At the HSE06@PBE level, the (110) surface of rock-salt TlBr (Fm-3m) (4.6 Å film) shows a conduction band minimum below the vacuum level of 2.07 eV. At the LDA level, a tetragonal YScInN3(110) slab (#107) (9.3 Å thin film) shows a conduction band minimum below the vacuum level of 3.20 eV. According to HSE06@PBE, the (11-20) surface of Al2PSb (R3m) (8.3 Å film) has a conduction band minimum below the vacuum level of 3.91 eV. According to SCAN, a B1 LiBr(001) slab (8.1 Å thin film) has a conduction band minimum below the vacuum level of 1.14 eV.